- Li2Ag8Pb5Mg5S20 in I-4, (121) surface: r2SCAN+rVV10 specific surface energy 0.57 J m⁻²
- (100) Yb₄ZrN₄ surface in P2/m, No. 10: r²SCAN specific surface energy 1.71 J m⁻²
- (101) Ta₇MoSi₁₆ surface in P222, No. 16: r²SCAN specific surface energy 1.76 J m⁻²
- (100) Cu₄Si₄As₄SeS₃ surface in Pm, No. 6: r²SCAN specific surface energy 0.37 J m⁻²
- (211) MnSi₂ surface in I4/mmm, No. 139: GGA-PBEsol specific surface energy 1.62 J m⁻²
- (221) TaNb surface in P4₂/mmc, No. 131: r²SCAN specific surface energy 2.59 J m⁻²
- InAlP2 in Pmc21, (120) surface: r2SCAN+rVV10 specific surface energy 0.89 J m⁻²
- (010) LiGdMo₂O₈ surface in P2/c, No. 13: r²SCAN specific surface energy 0.38 J m⁻²
- (100) ZnGa₅ZrN₇ surface in P2₁, No. 4: r²SCAN specific surface energy 1.75 J m⁻²
- Ta2IrPtGaGe in R3m, (01-12) surface: r²SCAN (remark: may be polar) specific surface energy 2.18 J m⁻²
- (041) SrRuSn₂ surface in Cmcm, No. 63: r²SCAN specific surface energy 0.84 J m⁻²
- Ti2IrPd2 in I4/mmm, (105) surface: r²SCAN specific surface energy 1.87 J m⁻²